DFT results

Crystal	Space group	Method	Mean distance from the In site to its 20 nearest neighbours [Å]
Cu3InS2	C2/m, monoclinic	DFT-HSE06	3.662